Simulation summary

a Ga dangling bond (backed by three N) with added SH near the interface of Si3N4 on the polar faces of GaN, 0.6 Å into the GaN from interface 1, the Ga face, (0001), of GaN against Si3N4 by r²SCAN (remark: one site in one model; this method missed its lab check) => relaxed S-H bond length, charge 0 1.341 Å, harmonic S-H stretching-mode wavenumber (q = 0) 2601 cm⁻¹, S-H stretching-mode wavenumber including anharmonicity, charge state 0 2460 cm⁻¹, harmonic S-D stretch wavenumber at charge state 0 1868 cm⁻¹, S-D stretch frequency including anharmonicity, defect charge 0 1796 cm⁻¹